DFT results

According to HSE06, ScAl4As3Se3 in Pmm2 (remark: doubtful: it includes the strain energy of another functional's geometry) has an alloy formation enthalpy from the Pmm2 parent compounds Al5As3Se3 and Sc5As3Se3 of 47.05 meV per atom.